* β-Si3N4(0001) with 6.0 OH and 6.0 NH per nm², reaction O-H* + HfCpCl3 → O-Hf(C5H5)Cl2* + HCl (HfCpCl3 = trichloro(cyclopentadienyl)hafnium), 1.50 nm² cell, gas at 10 Pa: transition-state theory on rev-vdW-DF2//r²SCAN+rVV10 (remark: this method missed its lab check on sticking probabilities; includes a surface proton's move; the slab has a lower form) log10(r_net / s⁻¹) per site at 150 °C, competing reactions neglected -2.2, log10(r_net / s⁻¹) per site at 250 °C, competing reactions neglected -2.2, log10(r_net / s⁻¹) per site at 350 °C, competing reactions neglected -2.1, log10(r_net / s⁻¹) per site at 450 °C, competing reactions neglected -2.0
* methylated a-SiO2 representing SiOCH, with surface densities of 2.8 nm⁻² for Si-CH3 and 1.4 nm⁻² for OH, reaction O-H* + Hf(OiPr)4 → O-Hf(OiPr)3* + iPrOH (Hf(OiPr)4 = tetraisopropoxohafnium), 10 Pa gas pressure, 1.45 nm² cell: transition-state theory on rev-vdW-DF2//r²SCAN+rVV10 (remark: this method missed its lab check on sticking probabilities; one patch of a glass that a learned potential made; the slab may have a lower form) log10(r_net / s⁻¹) per site at 150 °C, competing reactions neglected 4.1, log10(r_net / s⁻¹) per site at 250 °C, competing reactions neglected 4.0, log10(r_net / s⁻¹) per site at 350 °C, competing reactions neglected 3.1, log10(r_net / s⁻¹) per site at 450 °C, competing reactions neglected 2.0
* a-Al2O3 surface terminated by OH (7.2 nm⁻²), with Ru(PhEt)(Et-chd) anchored through Ru to the O of a surface O-H group whose H has moved to the Et-chd ligand, reaction Ru(PhEt)(Et-chd·H)* + H2 → Ru(Et-chd·H)(H2)* + PhEt (with further changes of bonds), 10 Pa gas pressure, 1.11 nm² cell: transition-state theory on r²SCAN+rVV10 (remark: not checked against measurements; a higher saddle may lie on the way; a lower path may exist; one patch of a glass that a learned potential made; other bonds change too; the slab has a lower form) log10(r_net / s⁻¹) per site at 150 °C, competing reactions neglected 1.2, log10(r_net / s⁻¹) per site at 250 °C, competing reactions neglected 1.7, log10(r_net / s⁻¹) per site at 350 °C, competing reactions neglected 2.0, log10(r_net / s⁻¹) per site at 450 °C, competing reactions neglected 2.3
* clean Ru(0001), reaction HfCp2Cl2 → Hf(C5H5)2Cl* + Cl* (HfCp2Cl2 = dichlorobis(cyclopentadienyl)hafnium), 10 Pa gas pressure, 1.01 nm² cell: transition-state theory on rev-vdW-DF2//r²SCAN+rVV10 (remark: this method missed its lab check on sticking probabilities; a higher saddle may lie on the way; other bonds change too) log10(r_net / s⁻¹) per site at 150 °C, competing reactions neglected 4.1, log10(r_net / s⁻¹) per site at 250 °C, competing reactions neglected 4.0, log10(r_net / s⁻¹) per site at 350 °C, competing reactions neglected 3.1, log10(r_net / s⁻¹) per site at 450 °C, competing reactions neglected 0.8
* amorphous HfO2 with 6.7 OH per 100 Å² of surface, reaction O-H* + SiH4 → O-SiH3* + H2, 10 Pa gas pressure, 1.19 nm² cell: transition-state theory on HSE06-D3(BJ)//r²SCAN+rVV10 (remark: r2SCAN+rVV10 missed its lab check on sticking probabilities; one patch of a glass that a learned potential made) log10(r_net / s⁻¹) per site at 150 °C, competing reactions neglected -3.6, log10(r_net / s⁻¹) per site at 250 °C, competing reactions neglected -2.7, log10(r_net / s⁻¹) per site at 350 °C, competing reactions neglected -2.0, log10(r_net / s⁻¹) per site at 450 °C, competing reactions neglected -1.5
* bare W(110), reaction Mo(NtBu)2(NMe2)2 → C12H29MoN4* + H* (by C-H scission; Mo(NtBu)2(NMe2)2 = bis(tert-butylimido)bis(dimethylamido)molybdenum), 1.48 nm² cell, gas at 10 Pa: transition-state theory on optB88-vdW//r²SCAN+rVV10 (remark: r2SCAN+rVV10 missed its lab check on sticking probabilities; with estimated vibrations) log10(r_net / s⁻¹) per site at 150 °C, competing reactions neglected 4.2, log10(r_net / s⁻¹) per site at 250 °C, competing reactions neglected 4.1, log10(r_net / s⁻¹) per site at 350 °C, competing reactions neglected 4.1, log10(r_net / s⁻¹) per site at 450 °C, competing reactions neglected 4.0